Computed values

DD-r²SCAN predicts that the Ba-W pair (BaHf–WHf) in monoclinic hafnia (P2$_{1}$/c) (most stable geometry for each charge state) (remark: not checked against measurements) has a ΔV$_{rel}$ (q = -1, E$_{F}$ = E$_{V}$) of 21.2 Å³ and a V$_{rel}$ (q = -1, E$_{F}$ = CBM) of 19.9 Å³.
DFT (PBEsol) predicts that zirconium disilicide (ZrSi$_{2}$) (Cmcm) (C49-type, c < a < b, shear on the (010) plane in the [001] direction, all other stresses relaxed) (remark: the same calculation in r2SCAN missed its lab check) has a theoretical strength in shear τ$_{th}$ (first local maximum of the Cauchy stress) of 15.4 GPa.
hybrid DFT (HSE06) gives the Sn-Sn pair (SnSi–SnSi) in alpha-quartz silica (charge -1, spin 1/2, about C1 symmetry, nucleus: Sn with 4 O at 1.93 to 1.97 Å, part of the defect, 1.97 Å from the atom with the most spin) (remark: a lower, rearranged state exists; the isotropic part lacks core polarization) a ¹¹⁹Sn isotropic hyperfine parameter of -2219 MHz and an A$_{dip}$(¹¹⁹Sn) (A∥ = A$_{iso}$ + 2A_dip) of -64.1 MHz.
optB88-vdW//rev-vdW-DF2 predicts that SiI$_{2}$N(C(CH$_{3}$)(NCH$_{3}$))(CH$_{3}$)(ads) → Me-amd(ads) + SiI$_{2}$(ads) on NiSi(010) with Ni/Si termination (axes b < a < c) (Me-amd: N,N'-dimethylacetamidinate) (remark: the same calculation in rev-vdW-DF2 missed its lab check) has a transition-state energy relative to the adsorbed reactant of 1.00 eV.
optB88-vdW//rev-vdW-DF2 predicts that the reaction Ti(CH3)(NH3)Cp2* → Ti(CH3)Cp2* + NH3* on N/Ti-terminated TiN(100) (remark: this method puts whole depositions too far uphill) has a ΔE$_{rxn}$ (species adsorbed separately) of -0.96 eV.
rev-vdW-DF2 predicts that H* on Ru(0001) with 23.6 pre-adsorbed B* per nm² (lateral cell area: 1.02 nm²) (remark: the layer has a lower arrangement that the search missed; the search may have missed a lower arrangement of the layer) has a Bader net charge Q$_{ads}$ of -0.62 e, a ΔΦ$_{ads}$ of -0.17 eV and a harmonic ν$_{max}$ of the adsorbate of 1806 cm⁻¹.
HSE06 on r²SCAN geometries gives an H atom (neighbours In at 1.84 Å (which has 4 O), In at 2.18 Å (4 O); nearest O at 2.62 and 2.73 Å) at an O vacancy holding one H (charge -1; as H on metal; the missing O was bonded to 4 In; nearest metals In at 1.7 Å, In at 2.4 Å, In at 2.4 Å, In at 2.8 Å and Zn at 3.4 Å) in amorphous In-Zn mixed oxide with a molar In-to-Zn ratio of 5:1 (remark: such values missed their lab check, which had only other elements; a learned potential made the glass; metals trap two of the electrons, and in HSE06 such forms are almost never as stable as charge +1) an electric quadrupole coupling constant C_Q of the ²H nucleus of 0.047 MHz and an asymmetry η$_{Q}$ of the quadrupole coupling tensor of 0.28.
hybrid DFT (HSE06) gives the Al-F pair (AlGa–FN) in wurtzite gallium nitride (P6$_{3}$mc) (charge +1, spin 1/2, about Cs symmetry, nucleus: F with 1 Al at 1.81 Å, part of the defect, 2.66 Å from the atom with the most spin) (remark: this charge is never the stable one; in a test radical the isotropic part was over 25% off the all-electron value) a principal value of A(¹⁹F) with the smallest magnitude of 1413 MHz, a middle-magnitude ¹⁹F HFC tensor principal component of 1416 MHz, a principal fluorine-19 hyperfine coupling of greatest magnitude of 1692 MHz and a core-polarization contribution to the isotropic ¹⁹F hyperfine constant of -27.9 MHz.
r²SCAN on r²SCAN+rVV10 geometries gives a theta-Al$_{2}$O$_{3}$ (001) slab model (space group C2/m, 6 cation layers, no substrate) (indexing cell 11.8 × 2.9 × 5.6 Å, surface cell 2×1, HF coverage per face: 3 per 34 Å²) (remark: not checked against measurements) an integral adsorption energy per HF, starting from the uncovered film (negative for exothermic uptake) of -2.261 eV.
HISS predicts that the Al-vacancy pair (AlSi–VC) in 4H-silicon carbide (on a hexagonal C lattice site and a quasi-cubic Si lattice site, total spin moment 1 μB in the 0 charge state and 0 μB in the -1 charge state) (remark: the spin is unsure; such values missed their lab check) has a vertical PL energy, conduction band electron captured by the defect at q = 0 of 0.31 eV, a vertical photoionisation energy for electron release from charge state -1 of 1.50 eV, a vertical luminescence energy for valence-band hole capture, initial defect charge -1 of 2.18 eV and an E$_{opt}$ (vertical), hole photoionization to the valence band from charge 0 of 3.37 eV.